Calculated properties

Al3In3Sb4As2 [P3m1] / r²SCAN+rVV10 (remark: doubtful: it includes the strain energy of another functional's geometry) / E<sub>f</sub> -0.3 eV per atom
TaNbAs2P2 [Pm] / DFT-PBEsol / E<sub>f</sub> -0.7 eV per atom
MnGe<sub>2</sub> [C2/m, monoclinic] / DFT-r2SCAN (remark: doubtful) / E<sub>f</sub> 0.2 eV per atom
CsRbCu<sub>2</sub>F<sub>6</sub> [I422, tetragonal] / rVV10 (remark: doubtful: it includes the strain energy of another functional's geometry) / E<sub>f</sub> -2.2 eV per atom
AgMnZnAsTe<sub>4</sub> [I-4, tetragonal] / PET-OMat-S (machine-learned potential) / E<sub>f</sub> -0.1 eV per atom
Ag2SbOF5 [Imm2] / DFT-PBEsol / E<sub>f</sub> -1.5 eV per atom
Hf<sub>3</sub>TaAl<sub>2</sub>C<sub>2</sub> [P-3m1, trigonal], P-3m1 ordering, 0% unlike pairs / DFT-r2SCAN / E<sub>f</sub> -0.8 eV per atom
perovskite cesium cadmium fluoride / MS-B86bl / E<sub>f</sub> -2.3 eV per atom
Sc4CSeS [Imma] / PET-MAD-S 1.6 (machine-learned potential) / E<sub>f</sub> -1.4 eV per atom
WMo<sub>2</sub>Ni [R-3m, rhombohedral] / PET-OMat-S (machine-learned potential) / E<sub>f</sub> 0.3 eV per atom
ZnPb<sub>3</sub>O<sub>4</sub> [Amm2, orthorhombic] / DFT (LDA) (remark: doubtful: it includes the strain energy of another functional's geometry) / E<sub>f</sub> -1.1 eV per atom
ordered Mg<sub>0.25</sub>Cd<sub>0.75</sub>Po [P-43m, cubic] / DFT-PBEsol / E<sub>f</sub> -0.3 eV per atom
SrCu<sub>2</sub>NiF<sub>8</sub> [P2/m, monoclinic] / DFT-PBEsol (remark: not the ground state) / E<sub>f</sub> -2.0 eV per atom
Cd5HgSSe5 [R3] / DFT-HSE06 / E<sub>f</sub> -0.7 eV per atom
MoMn<sub>2</sub>Al<sub>5</sub> [I4/mmm, tetragonal] / optB86b-vdW (remark: doubtful: it includes the strain energy of another functional's geometry) / E<sub>f</sub> -0.2 eV per atom
CuW<sub>3</sub> [Immm, orthorhombic] / MS0 (remark: doubtful: it includes the strain energy of another functional's geometry) / E<sub>f</sub> 0.3 eV per atom